Calculated properties

| formula | symmetry | functional | lowest optical phonon at the zone centre (negative if imaginary) [cm⁻¹] |
|---|---|---|---|
| Cu2Sb-type MnAlGe | P4/nmm | PET-OMat-S (machine-learned potential) | 119.2 |